{"compound": "Ta2O5", "space_group": "Pmmn", "method": "RPBE", "remark": "doubtful: it includes the strain energy of another functional's geometry", "relative energy vs. the I4/mmm polymorph [meV atom⁻¹]": -73.80}